{"compound": "amorphous InGaZnO₄ quenched at 270 K/ps", "system": "O atom (bonded to 1 Ga and 2 Zn; 2.73 Å from the defect) at interstitial H (charge +1; as a hydroxyl; nearest metals Ga at 2.5 Å, Zn at 2.5 Å, Ga at 2.7 Å, Ga at 3.4 Å and In at 3.4 Å)", "method": "DFT-r2SCAN", "remark": "such values missed their lab check; a learned potential made the glass", "¹⁷O quadrupole coupling constant (C_Q) [MHz]": 3.61, "asymmetry parameter η of the electric field gradient tensor": 0.17}